According to vdW-DF3-opt1, Sc4Si2TeSe [P2/m] (remark: doubtful: it includes the strain energy of another functional's geometry) has an alloy formation enthalpy from the R$\bar{3}$m parent compounds Sc$_2$SiTe and Sc$_2$SiSe of 17.18 meV atom⁻¹.